DFT results

Calculations on Zr8Si (space group I4/mmm) with r2SCAN meta-GGA yield an electronic density of states near the Fermi level (within about 0.2 eV) of 0.934 states/eV per atom.